Calculated properties

Compound  System  Theory  Magnetic moment [μ_B/atom]
cobalt disilicide (CoSi$_{2}$)  thin film exposing the (110) face, thickness ≈ 9 Å, Mo substituted for the outermost Si  optB88-vdW  0.03